Calculated properties

An O atom (bonded to 1 In, 1 Ga and 1 Zn; 2.80 Å from the defect) at interstitial H (charge +1; as a hydroxyl; nearest metals Zn at 2.2 Å, Ga at 2.3 Å, In at 2.4 Å, In at 2.6 Å and Zn at 2.7 Å) in amorphous InGaZnO4 was studied in r2SCAN meta-GGA (remark: such values missed their lab check; a learned potential made the glass), where its quadrupole coupling C_Q of ¹⁷O equals 5.90 MHz and its field-gradient asymmetry η equals 0.41.